First-principles data

MACE-MPA-0 (machine-learned potential) run on Sc₅GaN₆ in P2/m finished: B0 = 196 GPa